Calculated properties

Q: What does r²SCAN+rVV10 give for orthorhombic antipolar ZrO2 (space group No. 61, Pbca) containing silicon on 6.25% and tin on 6.25% of its cation sites (zero pressure, one Zr28Si2Sn2O64 SQS)?
A: The mean Bader charge of Si is 3.27 e, the mean Bader charge of Zr is 2.69 e, the mean Bader charge of Sn is 2.59 e and the mean Bader charge of O is -1.36 e.